HSE06 at r2SCAN's lattice predicts that Ge on Si's site next to interstitial C in diamond cubic Si [Fd-3m] (charge +1, Cs symmetry) has a d_min(C–Si) at the defect (64-atom host supercell, 1 k-point) of 1.765 Å.